First-principles data

Q: What does DFT-HSE06 give for Ge_{As} (site 1 of 2) in K2Mo3As3 [P-6m2] (1 in every 12 substituted)?
A: The density of states within about 0.4 eV of the Fermi level is 0.308 states/eV per atom.

Q: What does AM05 give for Zn_{Ga} in Sr3Ga2As4 [C2/m] (1 in every 6 substituted)?
A: The density of states within about 0.4 eV of the Fermi level is 0.242 states/eV per atom.

Q: What does DFT-PBEsol give for Zn_{Ga} in RuPdGaAl [F-43m] (1 in every 8 substituted)?
A: The density of states within about 0.4 eV of the Fermi level is 0.317 states/eV per atom.

Task: estimate the GAM result for Cd substituting for Ag (site 1 of 4) in Ag5Al7 [Pm] (1 in 10).
Answer: density of states within about 0.4 eV of the Fermi level 0.371 states/eV per atom